With r²SCAN, we obtain for the (11-21) surface of Ti2Co3Sn (P-3m1) a surface energy γ of 2.27 J/m².
Calculations on Ti6ON2(102) surface (Pnnm, #58) with r2SCAN+rVV10 yield a surface energy γ of 2.96 J/m².
With PBEsol, we obtain for Nb2TaO6(110) surface (P4_2/mnm, #136) a surface energy γ of 1.09 J/m².
Calculations on kesterite-type ZnAg2GeSe4(101) surface with r2SCAN+rVV10 yield a surface energy γ of 0.46 J/m².